Simulation summary

Formula; Case; Functional; Mean in-plane stress (σxx + σyy)/2 (negative in compression) [N/m]
SnSeTe; freestanding sheet, biaxial in-plane strain ε = +3.6%; PW91; 1.723
BiSbTe3; freestanding sheet, biaxial in-plane strain ε = +3.2%; DFT (LDA); 2.201